Computed values

When a Bi-for-As substitution (3-fold site) in trigonal Ca3Cu2Mn2As4 [P-3m1] (1 in 12) is calculated with PBEsol, the DOS within ~0.4 eV of E_F is 0.318 states/eV per atom, the net spin magnetisation per cell is 0.060 Bohr magnetons and the maximum atom-resolved spin moment is 3.476 Bohr magnetons.